Calculated properties

According to SCAN, InGa5Al2P6Sb2 (Fmm2, orthorhombic) (remark: doubtful: it includes the strain energy of another functional's geometry) has an energy of mixing from Ga3AlP3Sb and In3AlP3Sb in the Pmm2 structure of 1.581 meV/atom.